At the DFT (r2SCAN) level, Th₃Be₂Si₃H (P6̄2m) shows a density of 7.59 g/cm³, an energy above competing phases of 51 meV/atom, a cohesive energy of 5.28 eV/atom and a states at Fermi level of 0.37 per eV per atom.
According to r2SCAN+rVV10, CoSn3PO4 (R3m) has a formation energy of -1.46 eV/atom.
According to DFT (r2SCAN), Y₃Co₆Sn₅ (Immm) has a volume of 18.6 Å³/atom.
According to DFT (r2SCAN), CsKNb2O6 (I4mm) (no spin) has a formation energy of -2.69 eV/atom.
According to DFT (r2SCAN), RuZn3 (Pm-3m) has a formation energy of -0.17 eV/atom.
At the hybrid DFT (HSE06) level, KLaO₂ (P4/nmm) shows a calculated band gap of 3.70 eV.
At the DFT (r2SCAN) level, ThCo₂B₆ (Immm) shows a largest atomic moment of 0.51 μB, a magnetisation of 0.16 T, a size of the spin polarisation at Fermi level of 3 % and a lead of parallel spins over the best other order of 7 meV per magnetic atom.
According to DFT-PBE, Na₄AuPbSb (R3m) has a net magnetic moment of 0.00 μB/atom.